DFT results

formula, space group, method, theoretical absorption threshold measured from the band-gap energy [eV], direct optical absorption onset E_onset at 10 μm⁻¹ [eV], direct absorption coefficient at 589 nm [per μm], limiting efficiency of a 0.5-micrometre-thick solar cell based on the direct absorption spectrum [%]
C6H12K2MnN8O16, P-1, r2SCAN+U+rVV10 shifted to the HSE06 gap, 0.07, 2.99, 0.00, 8.5